Calculated properties

| formula | space group | case | functional | calculated band gap [eV] | measured |
|---|---|---|---|---|---|
| tetragonal ordered Sn₀.₇₅Ge₀.₂₅O₂ | I-42m | - | HSE06@PBE | 2.61 | - |
| monoclinic ordered Hg₀.₅Mg₀.₅S | Cm | - | DFT (PBEsol) | 0.85 | - |
| AuCl | P42/ncm | - | optB88-vdW | 1.62 | - |
| hexagonal Sc₃NTe₃ | P-62m | - | DFT (r2SCAN) | 0.00 | - |
| tetragonal Cu₂ZnSnSe₄ | I-42m | -1.6% biaxial strain in the (110) plane | DFT (PBEsol) | 0.00 | unstrained Cu2ZnSnSe4 (kesterite, I-4): band gap = 1.0 eV (approximate value) |
| In2Ga2P3Sb | Cm | - | DFT (PBE) | 0.00 | - |
| rhombohedral LiAsF₆ | R-3 | on the lattice of LiPtF6 | DFT (PBEsol) | 5.25 | - |
| tetragonal SrPbTi₂O₆ | I-42m | - | DFT (r2SCAN) | 2.30 | Pb0.5Sr0.5TiO3 (alloy): optical gap = 3.55 eV (film) |